compound, system, theory, remark, "log10 of the rate constant of crossing the barrier in s⁻¹ (from the adsorbed state, 100 °C)", "log10 of the rate constant of crossing the barrier in s⁻¹ (from the adsorbed state, 200 °C)", "log10 of the rate constant of crossing the barrier in s⁻¹ (from the adsorbed state, 300 °C)", "log10 of the rate constant of crossing the barrier in s⁻¹ (from the adsorbed state, 400 °C)"
"hydroxyl-terminated α-Al2O3(0001), 15.3 bridging OH per nm²", "reaction O-H* + Si(OEt)4 → O-Si(OEt)3* + EtOH (first ligand exchange), 1.37 nm² cell", transition-state theory on rev-vdW-DF2//r2SCAN+rVV10, r2SCAN+rVV10 missed its lab check on barriers; a lower path may exist, 1.4, 3.8, 5.4, 6.5